We ran r2SCAN + SOC on Pt2Rh3Co2 (space group Cmmm) and found that its Co orbital moment for magnetization along the c axis is 0.065 μB, its Pt orbital moment for magnetization along the c axis is 0.088 μB, its Co orbital magnetic moment (spin quantization axis along b) is 0.067 μB and its Pt orbital magnetic moment (spin quantization axis along b) is 0.073 μB.
When AlMn3Y2 (space group R-3m) is calculated with r²SCAN, the ΘCW is -779 K.
As measured, GaCuTe2 (I-42d) has a band gap of 1.23 eV (chalcopyrite). We ran GW (G0W0 from r2SCAN) on chalcopyrite GaCuTe2 (space group I-42d) and found that its calculated Eg^dir is 1.41 eV, its calculated Eg (with SOC) is 1.23 eV and its calculated minimum direct band gap with spin-orbit coupling is 1.23 eV.
When electrons in Mo2WTe4Se2 (space group P3m1) is calculated with HSE06 + SOC, the highest power factor normalised by the relaxation time at 600 K with a Seebeck coefficient of magnitude no less than 100 microvolts per K is 10 ×10¹⁰ W/(m K² s) and the highest power factor normalised by the relaxation time at 900 K with a Seebeck coefficient of magnitude no less than 100 microvolts per K is 15 ×10¹⁰ W/(m K² s).
When the 193Ir Mössbauer spectrum of Al3IrTi (space group Pm-3m) is calculated with r²SCAN, the Ir quadrupole splitting is -0.25 mm/s, the principal EFG component Vzz at the Ir site is -1.58 ×10²¹ V/m² and the EFG asymmetry parameter η at the Ir site is 0.55.
We ran r2SCAN+U+rVV10 shifted to the HSE06 gap on FeCl6 (space group P-1) and found that its calculated onset–gap separation (E_onset − E_gap) is 0.10 eV, its E_onset (direct absorption, α = 10/μm) is 1.47 eV and its optical absorption coefficient for vertical transitions at a wavelength of 589 nm is 16 per μm.
We ran r2SCAN+rVV10 on Ga2Te2S (space group Cc) and found that its rms vibrational amplitude of gallium along a single axis at T = 298 K is 0.114 Å, its rms vibrational amplitude of tellurium along a single axis at T = 298 K is 0.108 Å and its rms vibrational amplitude of sulfur along a single axis at T = 298 K is 0.135 Å.
We ran r2SCAN+U on NbGaMnO6 (space group P42nm) and found that its Mn c-axis RMS displacement at 298 K is 0.050 Å, its Mn RMS displacement ⊥ c at 298 K is 0.057 Å, its Ga c-axis RMS displacement at 298 K is 0.054 Å, its Ga RMS displacement ⊥ c at 298 K is 0.069 Å, its Nb c-axis RMS displacement at 298 K is 0.054 Å and its Nb RMS displacement ⊥ c at 298 K is 0.066 Å.
We ran r2SCAN+rVV10 on C10H10AuClN2S2 (space group C2/c) and found that its principal EFG component Vzz at the Au site is -63.1 ×10²¹ V/m² and its EFG asymmetry parameter η at the Au site is 0.39.
When electrons in Si(CN2)2 (space group Pn-3m) is calculated with HSE06 + SOC, the Seebeck coefficient α for a doping density of 1e+18/cm³ at 900 K is -807 μV/K, the Seebeck coefficient α for a doping density of 1e+19/cm³ at 900 K is -609 μV/K, the Seebeck coefficient α for a doping density of 1e+20/cm³ at 900 K is -410 μV/K and the Seebeck coefficient α for a doping density of 1e+21/cm³ at 900 K is -214 μV/K.
When Al on Ti's site in ilmenite-type ZnTiO3 (space group R-3) is calculated with r2SCAN with HSE06 band edges (remark: further charges may be stable), the charge-state transition level (-1/+1) referenced to the VBM is 0.84 eV and the charge-state transition level (-1/+1) under the CBM is 3.93 eV.
When In2MnSe2S2 (space group R3m) is calculated with r2SCAN + SOC, the magnetic anisotropy energy density is 0.043 MJ/m³ and the E_MCA is 0.047 meV per magnetic atom.
When PbTe (100) covered by In2O3 (100) is calculated with r2SCAN+rVV10, the work of separation (WoS) is 0.94 J/m^2 and the interface dipole barrier is 0.75 eV.
We ran r2SCAN + SOC on SrLaAuS3 (space group Cmcm) and found that its intrinsic Seebeck coefficient along the a axis at 900 K is -693 μV/K, its undoped thermopower at 900 K with ∇T along b is -812 μV/K and its intrinsic c-axis thermopower at 900 K is -732 μV/K.
When K2HgNp3O12 (space group C2/m) is calculated with r²SCAN, the unsigned quadrupole coupling constant (QCC) of Hg is 567 MHz and the position of the highest-frequency peak in the mercury NQR spectrum is 284 MHz.
We ran r2SCAN+rVV10 on SnPuBr5 (space group P-1) and found that its Js is 0.25 T.
We ran r2SCAN with HSE06's shift on amorphous Ge13Se47Te30S10 (remark: a learned potential made the glass; this method failed a lab check: Tauc gap, between like materials) and found that its calculated Tauc-plot optical bandgap is 1.055 eV.
When W_{Sb} in LiSbF6 (space group R-3) (in the growth environment that most promotes this defect) is calculated with r2SCAN with HSE06 band edges (remark: further charges may be stable), the defect formation energy at the valence band maximum (q = +1) is -5.00 eV and the defect formation energy at the valence band maximum (q = 0) is 0.42 eV.
When Ni on Ti's site in Ca3Ti2O7 (space group Cmc21) is calculated with r2SCAN with HSE06 band edges, the classical barrier for nonradiative electron capture in the 0 charge state is 0.27 eV.
We ran r2SCAN+rVV10 on C13H11NSSe (space group P-1) and found that its average net Bader charge per H atom is 0.07 e.
We ran r2SCAN+rVV10 on F-43m SiGe(110) on F-43m ZnS(110) and found that its interface dipole potential step is 0.34 eV.
When WMn2Ge (space group I4/mmm) is calculated with r2SCAN + SOC, the Mn orbital moment for magnetization along the c axis is 0.020 μB.
We ran r2SCAN with HSE06 band edges on Ge_{i} in pyrochlore In2Ge2O7 (in the growth environment that most promotes this defect) (remark: further charges may be stable) and found that its defect formation energy at the valence band maximum (q = +2) is -1.50 eV.
When K6FeF12 (space group R-3) is calculated with r2SCAN+U, the Js is 0.067 T.
We ran r2SCAN + SOC on Ni2Ir (space group Cmcm) and found that its Ir orbital magnetic moment (spin quantization axis along b) is 0.027 μB and its Ir orbital moment for magnetization along the c axis is 0.078 μB.
When a Va_{Al}-H_{i} pair in rhombohedral perovskite AlLaO3 is calculated with HSE06 (remark: a level of v_Al–H_i may be missing), the total magnetisation (charge state -2) is 0 μB.
We ran r2SCAN + SOC on holes in Nb3LiO8 (space group P21/c) (remark: The holes are so heavy that they may hop rather than move in bands, which the calculation assumes) and found that its maximum PF/τ at 300 K is 7.1 ×10¹⁰ W/(m K² s) and its maximum PF/τ at 600 K is 8.1 ×10¹⁰ W/(m K² s).
When AuCeRbTe3 (space group Cmcm) is calculated with r2SCAN+rVV10, the principal EFG component Vzz at the Au site is -5.40 ×10²¹ V/m² and the EFG asymmetry parameter η at the Au site is 0.07.
When Ir6RuLa12 (space group R-3) is calculated with r²SCAN, the unsigned quadrupole coupling constant (QCC) of Ir is 438 MHz and the position of the highest-frequency peak in the iridium NQR spectrum is 237 MHz.
We ran r²SCAN on BiTlP2S6 (space group P21) and found that its polaron-renormalized hole effective mass is 4.3 m₀.
We ran r2SCAN+U on MnBi2TeO8 (space group C2/m) and found that its free-carrier plasma frequency is 1.28 eV, its root-mean-square Fermi velocity is 2.60 ×10⁵ m/s, its bulk resistivity × electron mean free path is 80.7 ×10⁻¹⁶ Ω m², its smallest principal plasma frequency is 0.63 eV, its largest intraband plasma frequency is 1.67 eV and its ρλ along the most favorable axis is 49.1 ×10⁻¹⁶ Ω m².
We ran GW (G0W0 from HSE06) on GaIrRuZr (space group F-43m) and found that its calculated Eg^dir is 0.13 eV.